DFT results

1. Ru3CdSiGe (space group I4/mmm), on the lattice of Ru3ZnSiGe: PBEsol mean NN distance 2.502 angstrom, mean Cd-site bond distance (CN = 14) 2.827 angstrom
2. hexagonal InAuO$_{2}$ (space group P6$_{3}$/mmc): HSE06 (remark: doubtful: two programs disagree under PBEsol) mean NN distance 2.077 angstrom, c lattice constant 12.31 angstrom
3. tetragonal FrRbK$_{2}$OBr$_{2}$ (space group I4mm), on the lattice of FrRbK2OI2: r2SCAN mean NN distance 2.962 angstrom, mean Br-site bond distance (CN = 9) 3.797 angstrom
4. orthorhombic ordered In$_{0.25}$Ga$_{0.75}$P$_{0.5}$Sb$_{0.5}$ (space group Amm2), on the lattice of InGa3P2As2: r2SCAN mean NN distance 2.396 angstrom, mean Sb-site bond distance (CN = 4) 2.551 angstrom
5. tetragonal Al$_{2}$SiTe (space group I-42d), +2.25% shear strain between [001] and [100]: HSE06 mean NN distance 2.503 angstrom, shortest Te nearest-neighbour distance 2.729 angstrom, maximum first-shell bond length around tellurium 2.752 angstrom
6. tetragonal Rh$_{5}$Ni (space group P4/mmm), +2% uniaxial strain along [001], other dimensions held: r2SCAN mean NN distance 2.632 angstrom, shortest Ni nearest-neighbour distance 2.585 angstrom, maximum first-shell bond length around nickel 2.679 angstrom
7. hexagonal Ca$_{3}$Al$_{4}$Zn$_{2}$ (space group P-62m), on the lattice of Ca3Al4Sn2: r2SCAN mean NN distance 2.956 angstrom, mean Zn-site bond distance (CN = 9) 3.073 angstrom
8. monoclinic ordered In$_{0.4}$Sc$_{0.6}$N (space group C2/m), on the lattice of Y2Sc3N5: HSE06 mean NN distance 2.288 angstrom, mean In-site bond distance (CN = 6) 2.361 angstrom
9. monoclinic Ba$_{2}$In$_{2}$O$_{5}$ (space group P2$_{1}$/c), on the lattice of Ba2Bi2O5: HSE06 mean NN distance 2.200 angstrom, mean In-site bond distance (CN = 4) 2.155 angstrom
10. tetragonal ordered Cs$_{0.5}$K$_{0.5}$InPb (space group P4mm), +3.38% shear strain between [100] and [001]: r2SCAN mean NN distance 3.305 angstrom, shortest In nearest-neighbour distance 3.090 angstrom, maximum first-shell bond length around indium 3.144 angstrom
11. rhombohedral PbMoF$_{6}$ (space group R-3): PBEsol mean NN distance 2.017 angstrom, mean Pb-site bond distance (CN = 6) 2.447 angstrom
12. orthorhombic Al$_{2}$B$_{3}$N$_{5}$ (space group Imm2), +2% biaxial strain in the (001) plane, other dimensions held: r2SCAN mean NN distance 1.658 angstrom, shortest Al nearest-neighbour distance 1.843 angstrom, maximum first-shell bond length around aluminum 1.890 angstrom
13. Ag2Au2SnPbO4 (space group C2), +1% biaxial strain in the (001) plane, other dimensions held: r2SCAN mean NN distance 2.102 angstrom, shortest O nearest-neighbour distance 2.047 angstrom, maximum first-shell bond length around oxygen 2.340 angstrom
14. rhombohedral BaSrPtSi (space group R3m), on the lattice of BaSrPtGe: r2SCAN mean NN distance 2.918 angstrom, mean Si-site bond distance (CN = 3) 2.564 angstrom
15. monoclinic PbZnSe$_{2}$ (space group Cm), on the lattice of CdZnSe2: HSE06 mean NN distance 2.515 angstrom, mean Pb-site bond distance (CN = 4) 2.948 angstrom
16. tetragonal ordered Si$_{0.5}$Ge$_{0.5}$ (space group P4$_{3}$22), +2.4% uniaxial strain along [001], other dimensions held: r2SCAN mean NN distance 2.404 angstrom, shortest Ge nearest-neighbour distance 2.421 angstrom, maximum first-shell bond length around germanium 2.458 angstrom